First-principles data

gas-phase reaction PtF3 → PtF2 + F by a collision-limit estimate on ωB97M-V//PBE0-D3(BJ) with Lindemann falloff (remark: not checked against measurements; spin-orbit coupling is treated only roughly) => log10 of an upper bound on the rate constant in s⁻¹ at 300 °C, in 100 Pa of N2 -7.9
trimethylsilylated amorphous SiO2 (2.1 OSiMe3 nm⁻², 2.1 OH nm⁻²), band of the antisymmetric deformation of CH3 bonded to Si (18 modes per cell), 1.5 nm² cell by DFT (PBEsol) (remark: not checked against measurements; one small patch, and a learned potential made the glass) => IR intensity per cell from the dynamic dipole normal to the surface 14 km/mol
cubic AsB (space group F-43m), O_As by r2SCAN with HSE06 band edges (remark: this method missed its lab check) => upper limit of the stable charge-state range 1 e, lowest charge state that is stable -1 e
H interstitial in 2:3:1 (In:Ga:Zn) amorphous In-Ga-Zn oxide, 174-atom sample no. 8 by r2SCAN meta-GGA (remark: a learned potential made the glass; the activation energy is too high, to judge by measurements) => percolation barrier for migration, referenced to the deepest site, charge +1 1.29 eV